DFT results

the reaction BH3* + Cl* → BH2* + HCl* on Mo(321) | RPBE//rev-vdW-DF2 (remark: the barrier may be too low, as DFT didn't follow the whole path) | activation barrier from the separately adsorbed reactants: 2.71 eV
the reaction cyclo[C(C(C)(CH3))CCHC(CH3)(O)CHCH]* + O* → cyclo[C(C(C)(CH2))CCHC(CH3)(O)CHCH]* + OH* on Ru(10-11) | r2SCAN+rVV10//rev-vdW-DF2 (remark: the same calculation in rev-vdW-DF2 missed its lab check) | activation barrier from the separately adsorbed reactants: 1.50 eV
conversion of adsorbed Al(CH₃)₃I and adsorbed TiI₃ into adsorbed Al(CH₃)₂I and adsorbed Ti(CH₃)I₃ on Al-terminated Al₃Ti(110) | RPBE//rev-vdW-DF2 (remark: only an estimate, as no saddle converged) | activation barrier from the separately adsorbed reactants: 0.76 eV
elementary step cyclo[CH(O)CH₂CH₂CHCHCH₂CH₂CH]* + O* -> cyclo[CCH₂CH₂CHCH(O)CH₂CH₂CH]* + OH* on the Ir(211) surface | rev-vdW-DF2 (remark: this method missed its lab check; a lower path, on which other bonds change too, may exist) | activation barrier from the separately adsorbed reactants: 1.79 eV
Langmuir–Hinshelwood step acac(ad) + O(ad) → CH₃C(O)CHC(CH₂)O(ad) + OH(ad) on Rh(211), acac: acetylacetonate | rev-vdW-DF2 (remark: this method missed its lab check; a lower path, on which other bonds change too, may exist; the barrier may be too low, as DFT didn't follow the whole path) | activation barrier from the separately adsorbed reactants: 0.90 eV
the reaction Ni(EtCp)2* + H* → Ni(EtCp)* + EtCpH* on Al/Ni-terminated NiAl(110), EtCpH: 1-ethylcyclopentadiene | r2SCAN+rVV10//rev-vdW-DF2 (remark: the same calculation in rev-vdW-DF2 missed its lab check; the path may rise further; only an estimate, as no saddle converged) | activation barrier from the separately adsorbed reactants: 1.21 eV
elementary step cyclo[C(CH₂)CHCHCHCH]* + O* -> cyclo[C(CH₂)CCHCHCH]* + OH* on the Pt(111) surface | RPBE//rev-vdW-DF2 | activation barrier from the separately adsorbed reactants: 1.50 eV
the reaction CH3C* + O* → CH2C* + OH* on Ni(111) | RPBE//rev-vdW-DF2 | activation barrier from the separately adsorbed reactants: 1.45 eV
reaction hfac* + O* → CF3C(O)CC(CF3)O* + OH* on Cu(111), hfac: hexafluoroacetylacetonate | r2SCAN+rVV10//rev-vdW-DF2 (remark: the same calculation in rev-vdW-DF2 missed its lab check) | activation barrier from the separately adsorbed reactants: 0.77 eV